Simulation summary

When Fe substituting for Ga in α-gallium sesquioxide (charge +2, 3 unpaired electrons) is calculated with r2SCAN, the distance from Fe to O (the 3 nearest O) is 1.81 Å, the stretching force constant between Fe and O (the 3 nearest O) is 10.1 eV/Å², the distance from Fe to O (the 4th to 6th nearest O) is 1.95 Å and the stretching force constant between Fe and O (the 4th to 6th nearest O) is 4.1 eV/Å². When Fe substituting for Al in alpha-aluminum(III) oxide (charge +1, 2 unpaired electrons) is calculated with HSE06, the distance from Fe to O (the 4th to 5th nearest O) is 1.91 Å, the stretching force constant between Fe and O (the 4th to 5th nearest O) is 7.4 eV/Å², the distance from Fe to O (the 6th nearest O) is 1.91 Å and the stretching force constant between Fe and O (the 6th nearest O) is 6.8 eV/Å². We ran HSE06 on Fe on Zr's site in monoclinic ZrO2 (P21/c) (charge -1, 5 unpaired electrons) and found that its distance from Fe to O (the nearest O) is 1.95 Å, its stretching force constant between Fe and O (the nearest O) is 4.2 eV/Å², its distance from Fe to O (the 2nd nearest O) is 1.97 Å, its stretching force constant between Fe and O (the 2nd nearest O) is 3.6 eV/Å², its distance from Fe to O (the 3rd nearest O) is 2.05 Å and its stretching force constant between Fe and O (the 3rd nearest O) is 2.1 eV/Å².